DFT results

Within PET-OMAD-S (machine-learned potential), tetragonal HfSb₂ (hafnium diantimonide) (P4/nmm) (+4.5% shear, axes [110] and [001]) (remark: without LO-TO splitting) is found to have a top zone-centre optical mode of 204 cm⁻¹. rhombohedral MgCd₃Pb₂O₈ (R3̄m) (at the lattice parameters of MgCd₃Sn₂O₈) was studied in hybrid DFT (HSE06), where its theoretical direct gap E_g,dir equals 1.053 eV. rhombohedral RbK₄AuP₂ (R3̄m) was studied in hybrid DFT (HSE06), where its lattice constant a equals 5.661 Å, its lattice constant c equals 26.87 Å, its density equals 3.345 g cm⁻³ and its nearest-neighbor distance averaged over all atoms equals 3.027 Å. tetragonal LaPdAsF (P4/nmm) was studied in hybrid DFT (HSE06), where its theoretical energy band gap equals 0.00 eV. Within vdW-DF2, hexagonal CsSrCO₃F (P6̄m2) is found to have an effective mass of electrons of 0.53 m0. Within SCAN+rVV10, tetragonal MgCuGa (I4mm) is found to have an average volume per atom of 15.2 Å³/atom. Within hybrid DFT (HSE06), orthorhombic Hg₄MnSe₂Te₃ (Imm2) (remark: not the ground state) is found to have a maximum local spin moment of 4.646 Bohr magnetons. Within DFT-PBEsol, rhombohedral Ca₃W₂O₉ (R3̄m) is found to have an elastic tensor component C33 of 200.5 GPa, an elastic tensor component C44 of 10.73 GPa and a Poisson's ratio from the Hill-averaged bulk and shear moduli of 0.372. Within PET-MAD-S 1.6 (machine-learned potential), SiGe4C (P3m1) (+0.75% uniaxial strain along [1-100]) is found to have a lowest optical-branch frequency at the BZ center (negative for an imaginary mode) of 66.07 cm⁻¹. Within PET-OMat-S (machine-learned potential), orthorhombic Sc₄AsSe₃ (Cmmm) (remark: without LO-TO splitting) is found to have a top zone-centre optical mode of 251 cm⁻¹. Within PET-MAD-S 1.6+D3(BJ) (machine-learned potential), cubic Ag₃NbSe₄ (P4̄3m) is found to have a lowest optical-branch frequency at the BZ center (negative for an imaginary mode) of 35.35 cm⁻¹, a mean κ_lat (T = 300 K) of 0.990 W/mK and a directionally averaged lattice thermal conductivity at 300 K without isotope scattering of 0.992 W/mK. tetragonal V₂W (I4/mmm) was studied in DFT-PBEsol, where its bulk modulus equals 233 GPa. Lu5In (P4/mmm) was studied in optB88-vdW, where its average volume per atom equals 27.0 Å³/atom. SnCSi (Imm2) was studied in DFT (r2SCAN), where its lattice constant a equals 3.524 Å, its b equals 3.692 Å, its lattice constant c equals 15.81 Å, its density equals 5.128 g cm⁻³, its nearest-neighbor distance averaged over all atoms equals 2.150 Å and its minimum distance from C to its nearest neighbors equals 2.015 Å. rhombohedral MgCdZnTeO₆ (R3) was studied in r2SCAN+D3(BJ)-ATM, where its static dielectric constant equals 11.9. TiSTe (P-6m2) was studied in HSE06+D3(BJ), where its net spin moment equals 0.01 μ_B/atom.